First-principles data

WHfSSe3 in P3m1 was studied in rev-vdW-DF2, where its electronic density of states near the Fermi level (within about 0.2 eV) equals 0.204 states/eV per atom.